Computed values

With r2SCAN on r2SCAN+rVV10 geometries, we obtain for a freestanding ZrO2 membrane with (001) faces and 8 cation layers, derived from the centrosymmetric Pbcn polymorph (indexed on a 5.0 × 5.6 × 5.2 Å cell, bare) (remark: not checked against measurements; the Pbcn crystal isn't quite a minimum; the film left that phase as it relaxed, and what it became depends on the search) a slab energy in excess of the bulk crystal divided by the total area of both surfaces of 1.483 J/m^2, an energy with respect to the bulk monoclinic (P21/c) phase of 452.6 meV per cation and a magnitude of the vacuum-level offset between the two faces of 0.00 eV.

Calculations on a free-standing (100) slab of tetragonal (P42/nmc) HfO2 with 8 cation layers (indexed on a 3.6 × 3.6 × 5.2 Å cell, at -1.5% biaxial strain, bare) with PBEsol on r2SCAN+rVV10 geometries (remark: not checked against measurements; the film left that phase as it relaxed, and what it became depends on the search) yield a (E_slab − N·E_bulk)/(2A), with E_bulk at the same strain as the slab of 1.231 J/m^2, an energy relative to the unstrained bulk monoclinic (P21/c) phase of 491.3 meV per cation and a magnitude of the vacuum-level offset between the two faces of 0.00 eV.

With PBEsol on r2SCAN+rVV10 geometries, we obtain for an isolated slab with 6 metal-atom layers built from bulk ferroelectric Pca21 Hf0.5Zr0.5O2 in the (001) orientation (polar axis c, Hf and Zr in alternate planes, at +1.5% biaxial strain, bare, faces named by its polarization as cut) (remark: not checked against measurements; the film left that phase as it relaxed, and what it became depends on the search) a (E_slab − N·E_bulk)/(2A), with E_bulk at the same strain as the slab of 1.441 J/m^2, an energy relative to the unstrained bulk monoclinic (P21/c) phase of 487.9 meV per cation and a ΔE_vac (P+ surface minus P− surface) of 0.00 eV.